Within optB88-vdW, Sr2Ge4Te5S (C2/m) is found to have a formation enthalpy of -0.68 eV atom⁻¹.
rhombohedral Ga4HgSb4Te (R3m) (+1% uniaxial strain along [11-20]) was studied in HSE06, where its computed energy gap equals 0.43 eV.
rhombohedral B2In2P3Sb (R3m) was studied in PET-OMAD-S (machine-learned potential), where its shear modulus (VRH average) equals 38.56 GPa, its E_Hill equals 99.84 GPa, its elastic stiffness coefficient c11 equals 123.6 GPa, its elastic stiffness coefficient c12 equals 49.97 GPa, its elastic stiffness coefficient c13 equals 49.79 GPa and its elastic stiffness coefficient c33 equals 198.5 GPa.
Within PBEsol, SrAgGe3 (I4mm) is found to have a mean density of states in a window of roughly ±0.2 eV centred on E_F of 0.280 states/eV per atom, an elastic stiffness coefficient c11 of 70.63 GPa, an elastic stiffness coefficient c12 of 76.55 GPa, an elastic stiffness coefficient c13 of 51.72 GPa, an elastic stiffness coefficient c33 of 98.14 GPa and an elastic stiffness coefficient c44 of 34.59 GPa.
Within HSE06+BSE, cubic Cl6Rb2Si (Fm-3m) is found to have an E_B of the lowest-lying direct exciton of 1.508 eV and a n(589 nm) with excitonic effects of 1.806.
monoclinic KO4TaTl2 (Cm) (-1.5% biaxial strain in the (001) plane, other dimensions held) was studied in AK13, where its computed energy gap equals 4.33 eV.
Within PBEsol, hexagonal At3MgNa (P6_3/mmc) (at 3 GPa) (remark: without LO-TO splitting) is found to have an ω_max(Γ) of 302 cm^-1.
Within r2SCAN, monoclinic AlAs2Ga2InSb2 (Cm) (-1% uniaxial strain along [001]) is found to have a V/N of 27.1 Å³ per atom.